Computed values

- gas-phase reaction Rh(C5Me5)(chd) → Rh(C5Me5) + chd, chd: 1,3-cyclohexadiene: PBE0-D3(BJ) minimum Rh-C distance to the leaving ligand in the reactant 2.093 angstrom, longest Rh-C(leaving ligand) distance in the reactant geometry 2.128 angstrom, total Mayer-Wiberg bond order to the leaving ligand 1.77, net Bader charge on the leaving group in the reactant -0.29 e, D_e (frozen fragment geometries) 532 kJ mol⁻¹
- gas-phase reaction RhCp(cod) → RhCp + cod, cod: 1,5-cyclooctadiene: PBE0-D3(BJ) minimum Rh-C distance to the leaving ligand in the reactant 2.097 angstrom, longest Rh-C(leaving ligand) distance in the reactant geometry 2.111 angstrom, total Mayer-Wiberg bond order to the leaving ligand 2.04, net Bader charge on the leaving group in the reactant -0.21 e, D_e (frozen fragment geometries) 498 kJ mol⁻¹